First-principles data

ordered SnS1.25Se0.25Te0.5 in Cm, +4.5% isotropic strain within the (010) plane / DFT (PBEsol) / strain energy 16.52 meV per atom / average in-plane stress (tensile positive) 2.020 GPa
ordered In0.5Ga0.5As0.5Sb0.5 in P3m1, applied [0001]–[1-100] shear of +1.5% / DFT-LDA / strain energy 0.467 meV per atom / τ 0.361 GPa
lead mercury zinc telluride PbHg2ZnTe4 in Pmm2, +1% isotropic strain within the (001) plane / DFT (PBEsol) / strain energy 0.571 meV per atom / average in-plane stress (tensile positive) 0.272 GPa
AuCu3-type ThSn3 in Pm-3m, -2% biaxial strain in the (001) plane / PET-MAD-S 1.6 (machine-learned potential) / strain energy 3.846 meV per atom / average in-plane stress (tensile positive) -1.406 GPa
rutile SnO2 in P42/mnm, +1.6% uniaxial strain along [001], other dimensions held / DFT (PBEsol) / strain energy 3.630 meV per atom / uniaxial stress (tension positive) 6.215 GPa
Cr3Si-type trimolybdenum silicide, applied [110]–[001] shear of +4.5% / PET-OMAD-S (machine-learned potential) / strain energy 10.50 meV per atom / τ 5.277 GPa
intermetallic CaPd5 in P6/mmm, -1.6% isotropic strain within the (0001) plane / SevenNet-0 (machine-learned potential) / strain energy 5.181 meV per atom / average in-plane stress (tensile positive) -2.916 GPa
Ni6SbTe2 in I4mm, +2% isotropic strain within the (110) plane / PET-MAD-S 1.6 (machine-learned potential) / strain energy 5.636 meV per atom / average in-plane stress (tensile positive) 2.900 GPa
intermetallic PdNi in R-3m, (0001) biaxial strain, ε_∥ = +1.5%, ε_⊥ = 0 / DFT (PBEsol) (remark: doubtful) / strain energy 7.941 meV per atom
ordered NiGe0.125Si0.875 in Pm, -3% isotropic strain within the (100) plane / SevenNet-0 (machine-learned potential) / strain energy 7.853 meV per atom / average in-plane stress (tensile positive) -3.357 GPa
BaSrTi2O6 in Pm, +3% uniaxial strain along [100], other dimensions held / DFT (PBE) / strain energy 3.052 meV per atom / uniaxial stress (tension positive) 2.668 GPa
ordered Sn0.25Si0.25Ge0.5 in R3m, +2% isotropic strain within the (0001) plane / SevenNet-l3i5 (machine-learned potential) / strain energy 6.671 meV per atom / average in-plane stress (tensile positive) 2.051 GPa
Hf2TaNi2Si3 in Cm, -2.4% biaxial strain in the (001) plane / SevenNet-0 (machine-learned potential) / strain energy 13.37 meV per atom / average in-plane stress (tensile positive) -5.914 GPa
indium sesquioxide in P3121, -0.5% isotropic strain within the (11-20) plane / MACE-MPA-0 (machine-learned potential) / strain energy 0.470 meV per atom / average in-plane stress (tensile positive) -1.191 GPa
trigermanium tetranitride in I-43d, -0.75% isotropic strain within the (111) plane / PET-OMAD-S (machine-learned potential) / strain energy 1.672 meV per atom / average in-plane stress (tensile positive) -3.202 GPa
ZrGeO4 in I41/a, +0.75% uniaxial strain along [001] / DFT (PBEsol) / strain energy 0.376 meV per atom / uniaxial stress (tension positive) 1.891 GPa
intermetallic Mo6CoAg in Pm-3, +1.6% isotropic strain within the (001) plane / SevenNet-l3i5 (machine-learned potential) / strain energy 9.976 meV per atom / average in-plane stress (tensile positive) 6.264 GPa
monoclinic tungstic oxide in P21/c, +4.5% isotropic strain within the (001) plane / PET-OMat-S (machine-learned potential) (remark: doubtful) / strain energy 50.74 meV per atom / average in-plane stress (tensile positive) 9.485 GPa
ordered ZnS0.5Se0.5 in P3m1, -3.6% isotropic strain within the (0001) plane / r2SCAN meta-GGA (remark: doubtful) / strain energy 27.57 meV per atom
NiPS3 in C2/m, +3% uniaxial strain along [100], other dimensions held / vdW-DF-cx (remark: not the ground state; doubtful) / strain energy 5.960 meV per atom / uniaxial stress (tension positive) 3.833 GPa
hexagonal barium titanium oxide in P63/mmc, -1% isotropic strain within the (0001) plane / rigid-ion Morse (force field) / strain energy 2.703 meV per atom / average in-plane stress (tensile positive) -3.317 GPa
WSSe in P-3m1, -1.5% isotropic strain within the (0001) plane / PBE+D3(BJ) / strain energy 7.365 meV per atom / average in-plane stress (tensile positive) -4.229 GPa
indium bismuth telluride InBi3Te3 in R3m, (0001) biaxial strain, ε_∥ = +3%, ε_⊥ = 0 / PBE+D3(BJ) / strain energy 11.08 meV per atom / average in-plane stress (tensile positive) 1.596 GPa
diamond (carbon), [110] axis strained uniaxially by -1.5% / r2SCAN meta-GGA / strain energy 4.869 meV per atom / uniaxial stress (tension positive) -18.72 GPa
tungsten chromium oxide WCrO6 in P4/mmm, (001) biaxial strain, ε_∥ = -3%, ε_⊥ = 0 / DFT (PBE) / strain energy 46.85 meV per atom / average in-plane stress (tensile positive) -21.00 GPa
Ga3SbS4 in I4/mmm, (001) biaxial strain, ε_∥ = -4.5%, ε_⊥ = 0 / r2SCAN meta-GGA / strain energy 48.50 meV per atom / average in-plane stress (tensile positive) -9.716 GPa
ThCr2Si2-type LaPd2As2, +4.5% isotropic strain within the (001) plane / PET-MAD-S 1.6 (machine-learned potential) / strain energy 31.51 meV per atom / average in-plane stress (tensile positive) 5.199 GPa
CSi5N8 in I-4, [001] axis strained by -1.5%, remaining dimensions unchanged / DFT (PBEsol) / strain energy 2.768 meV per atom / uniaxial stress (tension positive) -6.396 GPa
B2 CoAl in Pm-3m, +1% uniaxial strain along [111] / EAM (force field) / strain energy 1.013 meV per atom / uniaxial stress (tension positive) 2.925 GPa
cuprite (dicopper oxide), (111) biaxial strain, ε_∥ = +2.4%, ε_⊥ = 0 / rigid-ion Morse (force field) / strain energy 10.21 meV per atom / average in-plane stress (tensile positive) 4.941 GPa
ordered Mg0.6Zn0.4O in R-3m, [1-100] axis strained uniaxially by -2% / SevenNet-l3i5 (machine-learned potential) / strain energy 2.756 meV per atom / uniaxial stress (tension positive) -4.524 GPa
Ga4P2AsSb in Amm2, +3% uniaxial strain along [100], other dimensions held / SevenNet-0 (machine-learned potential) / strain energy 6.083 meV per atom / uniaxial stress (tension positive) 2.700 GPa